Computed values

Q: What does DFT (PBEsol) give for a (10-11)-oriented film of Mg<sub>2</sub>LaAs<sub>2</sub> (around 10 Å in thickness, indices relative to the ordered structure's axes, outermost As exchanged for Sb)?
A: The vacuum work function is 4.52 eV.

Task: estimate the r2SCAN meta-GGA result for BaCo<sub>2</sub>Ge<sub>2</sub> (I4/mmm).
Answer: N(E) within ~0.4 eV of E<sub>F</sub> 0.461 states/eV per atom

Q: What does HSE06 hybrid DFT give for the Ti<sub>2</sub>VMoC<sub>4</sub> (11-20) surface (R3m) (t<sub>film</sub> = 4.5 Å)?
A: The N(E) within ~0.2 eV of E<sub>F</sub> is 0.250 states/eV per atom.

Task: estimate the DFT (PBEsol) result for a neutral vacancy on the carbon sublattice (v<sub>C</sub>) in Ta<sub>5</sub>VCN<sub>5</sub> (P3m1) (48-site supercell).
Answer: N(E) within ~0.4 eV of E<sub>F</sub> 0.250 states/eV per atom

Q: What does HSE06 hybrid DFT give for ordered Sc<sub>2</sub>Te<sub>2.75</sub>Se<sub>0.25</sub> (C2)?
A: The atomic volume is 29.6 Å3/atom.

Task: estimate the r²SCAN+rVV10+SOC result for a 2D sheet of uranium difluoride dioxide (UO<sub>2</sub>F<sub>2</sub>) (R-3m) (3 ML).
Answer: electron affinity 6.82 eV

Q: What does DFT (PBEsol) give for a (101)-oriented film of ordered Ta<sub>2</sub>Ge<sub>0.5</sub>Si<sub>0.5</sub> (thickness ≈ 8 Å, Pb substituted for the outermost Ge)?
A: The mean NN distance is 2.590 Å, the thickness between the outermost atoms is 7.654 Å and the substituent–host nearest-neighbor distance in the film is 2.905 Å.

Q: What does DFT (PBEsol) give for the (010) surface of LiMnF4 (P21/c) (9.3 Å film)?
A: The specific surface energy is 0.33 J m-2.

Q: What does HSE06 hybrid DFT give for a neutral vacancy on the oxygen sublattice (V<sub>O</sub>) (site 1 of 3) in KCrC<sub>4</sub>H<sub>4</sub>O<sub>10</sub> (C2/m) (40-site supercell)?
A: The average outward displacement of the defect's nearest neighbors is -0.639 Å and the largest atomic shift in the host crystal is 0.690 Å.

Task: estimate the DFT-LDA result for a neutral Ni vacancy in La2NiN2 (I4/mmm) (25-atom cell, from the pure elements) (remark: doubtful: it includes the strain energy of another functional's geometry).
Answer: defect formation enthalpy ΔH<sub>f</sub> 1.63 eV

Task: estimate the r²SCAN+rVV10 result for the Nb<sub>2</sub>Ni<sub>2</sub>GeSi (010) surface (Pmc2<sub>1</sub>) (t<sub>film</sub> = 7.1 Å).
Answer: vacuum work function 4.29 eV

Q: What does HSE06 hybrid DFT give for bismuth on the selenium site (Bi<sub>Se</sub>) in germanium(IV) selenide (GeSe<sub>2</sub>) (I-42d) (1 of 32 replaced)?
A: The energy of substitution is 1.29 eV.